Computed values

Y$_{4}$Sn$_{2}$N [I4/mmm], constrained to the Y$_{4}$Ge$_{2}$N lattice by r²SCAN -> density of states within about 0.2 eV of the Fermi level 0.687 states/eV per atom
Hf$_{2}$GaN [R3m], at 7.5 GPa by OFR2 -> density of states within about 0.2 eV of the Fermi level 0.326 states/eV per atom, mean Fermi velocity 5.364 10⁵ m/s
HgSnBiP [I2$_{1}$2$_{1}$2$_{1}$] by PBEsol (remark: doubtful: the average over energy may be far from the value at the Fermi level itself, and can even change the other way) -> density of states within about 0.2 eV of the Fermi level 0.200 states/eV per atom
Zn$_{3}$Ag [P$\bar{6}$m2], constrained to the Au$_{3}$Ag lattice by r²SCAN (remark: doubtful) -> density of states within about 0.2 eV of the Fermi level 0.323 states/eV per atom, mean Fermi velocity 9.827 10⁵ m/s